Computed values

Calculations on Al1 O8 Ta2 V1 in I-4 with PBEsol (remark: doubtful) yield an average electron effective mass of 2.23 m_0.
With r²SCAN, we obtain for Ge1 Hf2 O8 Si1 in P2/m an average electron effective mass of 0.47 m_0.
With PBEsol, we obtain for KBrI6 in R-3m an average electron effective mass of 0.21 m_0.
With PBEsol, we obtain for Ag7 F31 Zr6 in R-3 an average electron effective mass of 0.68 m_0.
With mBEEF, we obtain for SrHOBr in P63mc an average electron effective mass of 0.40 m_0.
With r²SCAN, we obtain for YCoZn4 in F-43m (remark: doubtful: the gap is so narrow that the bands may be inverted) an average electron effective mass of 0.77 m_0.
With TASK, we obtain for Al1 Bi1 H1 Rb1 in R3m an average electron effective mass of 0.12 m_0.
Calculations on Ba1 Pb2 Te3 in P-3m1 (+1% biaxial strain in the (0001) plane, other dimensions held) with r²SCAN yield an average electron effective mass of 0.21 m_0.